First-principles data

PrN (100) [Fm-3m]/GeTe (100) [Fm-3m] interface by r2SCAN+rVV10 with HSE06 band edges (remark: 4f levels left out) -> valence offset (film less substrate) -0.956 eV, conduction offset (film less substrate) -0.820 eV
AgCl (100) [Fm-3m]/Bi2TeO5 (100) [Aem2] interface by r2SCAN+rVV10 with HSE06 band edges -> valence offset (film less substrate) 0.536 eV, conduction offset (film less substrate) -0.192 eV
BeS (110) [F-43m]/KErTe2 (10-14) [R-3m] interface by r2SCAN+rVV10 with HSE06 band edges (remark: 4f levels left out) -> valence offset (film less substrate) -1.88 eV, conduction offset (film less substrate) 0.553 eV
Ga2O3 (01-12) [R-3c]/ZnO (10-10) [P63mc] interface by r2SCAN+rVV10 with HSE06 band edges -> valence offset (film less substrate) -1.13 eV, conduction offset (film less substrate) 0.979 eV
LaScO3 (001) [Pnma]/Ge3N4 (10-10) [P31c] interface by r2SCAN+rVV10 with HSE06 band edges -> valence offset (film less substrate) -1.76 eV, conduction offset (film less substrate) 0.257 eV
YAlO3 (001) [Pnma]/YTaO4 (001) [P2/c] interface by r2SCAN+rVV10 with HSE06 band edges -> valence offset (film less substrate) 0.0943 eV, conduction offset (film less substrate) 1.82 eV
GaS (0001) [P63/mmc]/Sc2O2S (0001) [P63/mmc] interface by r2SCAN+rVV10 with HSE06 band edges -> valence offset (film less substrate) -0.721 eV, conduction offset (film less substrate) -1.69 eV
Ba2SnO4 (001) [I4/mmm]/SrSi6N8 (100) [Imm2] interface by r2SCAN+rVV10 with HSE06 band edges -> valence offset (film less substrate) -0.265 eV, conduction offset (film less substrate) -0.285 eV
Sc2O3 (100) [Ia-3]/CdS (11-20) [P63mc] interface by r2SCAN+rVV10 with HSE06 band edges -> valence offset (film less substrate) -0.890 eV, conduction offset (film less substrate) 2.60 eV
P42/nmc HfO2(001) on R-3c InBO3(10-14) by r2SCAN+rVV10 with HSE06 band edges -> valence offset (film less substrate) -0.607 eV, conduction offset (film less substrate) 0.938 eV
Si (100) [Fd-3m]/GeSe (100) [Pnma] interface, lattice match 3 by r2SCAN+rVV10 with HSE06 band edges -> valence offset (film less substrate) -0.0135 eV, conduction offset (film less substrate) -0.230 eV
CaMg2Sb2 (0001) [P-3m1]/Si (100) [Fd-3m] interface by r2SCAN+rVV10 with HSE06 band edges -> valence offset (film less substrate) 0.256 eV, conduction offset (film less substrate) 0.314 eV
MgO (100) [Fm-3m]/CuCl (110) [F-43m] interface by r2SCAN+rVV10 with HSE06 band edges -> valence offset (film less substrate) -0.380 eV, conduction offset (film less substrate) 3.95 eV
SnS (100) [Pnma]/GeSe (100) [Pnma] interface by r2SCAN+rVV10 with HSE06 band edges -> valence offset (film less substrate) 0.176 eV, conduction offset (film less substrate) 0.0735 eV
SnSe2 (0001) [P-3m1]/WSe2 (0001) [P63/mmc] interface by r2SCAN+rVV10 with HSE06 band edges -> valence offset (film less substrate) -1.00 eV, conduction offset (film less substrate) -1.15 eV
BaTiO3 (010) [Amm2]/InGaP2 (100) [P-4m2] [zincblende (110)] interface by r2SCAN+rVV10 with HSE06 band edges -> valence offset (film less substrate) -3.22 eV, conduction offset (film less substrate) -1.48 eV
HgI2 (001) [P42/nmc]/CsPbF3 (100) [Pm-3m] interface by r2SCAN+rVV10 with HSE06 band edges -> valence offset (film less substrate) -2.15 eV, conduction offset (film less substrate) -3.14 eV
FeF2 (101) [P42/mnm]/CoF2 (101) [P42/mnm] interface by r2SCAN+rVV10 with HSE06 band edges -> valence offset (film less substrate) 1.38 eV, conduction offset (film less substrate) 0.125 eV
AlGaN2 (110) [Pmc21] [wurtzite (10-10)]/MnF2 (100) [P42/mnm] interface, lattice match 2 by r2SCAN+rVV10 with HSE06 band edges -> valence offset (film less substrate) -0.339 eV, conduction offset (film less substrate) -0.768 eV
CaF2 (111) [Fm-3m]/Ag3PSe4 (010) [Pmn21] interface by r2SCAN+rVV10 with HSE06 band edges -> valence offset (film less substrate) -4.04 eV, conduction offset (film less substrate) 4.13 eV
P63/mmc LaSeF(0001) on P63/mmc WS2(0001) by r2SCAN+rVV10 with HSE06 band edges -> valence offset (film less substrate) 0.965 eV, conduction offset (film less substrate) 1.91 eV
Fm-3m BaO(100) on Pbca ZnSb(100) by r2SCAN+rVV10 with HSE06 band edges -> valence offset (film less substrate) -1.48 eV, conduction offset (film less substrate) 1.08 eV
BN (0001) [P63/mmc]/Si2N2O (010) [Cmc21] interface by r2SCAN+rVV10 with HSE06 band edges -> valence offset (film less substrate) 0.803 eV, conduction offset (film less substrate) -0.331 eV
ZnSe (110) [F-43m]/Pr2O3 (110) [Ia-3] interface by r2SCAN+rVV10 with HSE06 band edges (remark: 4f levels left out) -> valence offset (film less substrate) 1.81 eV, conduction offset (film less substrate) -0.892 eV